Calculated properties

Calculations on the loss of one H atom from adsorbed CH₃CH(CH₃)NCHCNC(CH₂)CH₃ to the Ni(111) surface, leaving CH₃CH(CH₃)NCHCNC(CH₂)CH₂* and H* with RPBE//rev-vdW-DF2 yield an activation barrier from the adsorbed reactant of 0.66 eV. Calculations on the reaction SiBr2I* → SiBrI* + Br* on Si-terminated C54-TiSi2(111) with rev-vdW-DF2 (remark: this method missed its lab check) yield an activation barrier from the adsorbed reactant of 0.16 eV. Calculations on SiClN(C(CH₃)(NCH₃))(CH₃)* → SiN(C(CH₃)(NCH₃))(CH₃)* + Cl* on the Si-terminated CoSi₂(111) surface with RPBE//rev-vdW-DF2 yield an activation barrier from the adsorbed reactant of 1.24 eV. With optB88-vdW//rev-vdW-DF2, we obtain for the loss of one F atom from adsorbed MoO₂F₂ to the Mo(110) surface, leaving MoO₂F* and F*, at a hydrogen precoverage of 10.7 atoms per nm² (surface cell area 1.12 nm²) (remark: the same calculation in rev-vdW-DF2 missed its lab check on clean surfaces' barriers) an activation barrier from the adsorbed reactant of 0.40 eV, an energy of the transition state relative to the gas-phase reactant of -3.15 eV and an energy of the transition state less that on the clean surface, both relative to the gas of 0.51 eV. Calculations on CCHCCHCHCC(a) → CCHCHCCHC(a) + C(a) on the ruthenium (0001) surface with r²SCAN+rVV10//rev-vdW-DF2 (remark: the same calculation in rev-vdW-DF2 missed its lab check) yield an activation barrier from the adsorbed reactant of 1.15 eV. With RPBE//rev-vdW-DF2, we obtain for the conversion of AlH(N(CH₃)₃) adsorbed on Cu(111) into surface-bound Al(N(CH₃)₃) and one hydrogen adatom an activation barrier from the adsorbed reactant of 0.38 eV. Calculations on SiI₂* → SiI* + I* on the Si-terminated TaSi₂(10-12) surface with rev-vdW-DF2 (remark: this method missed its lab check) yield an activation barrier from the adsorbed reactant of 0.00 eV and an energy of the transition state relative to the gas-phase reactant of -2.27 eV. With rev-vdW-DF2, we obtain for AlH(CH₃)Cl* → Al(CH₃)Cl* + H* on the Al-terminated Al₃Ta(110) surface (remark: this method missed its lab check; the top lies below the separated reactants or products) an activation barrier from the adsorbed reactant of 0.46 eV and an energy of the transition state relative to the gas-phase reactant of -1.55 eV.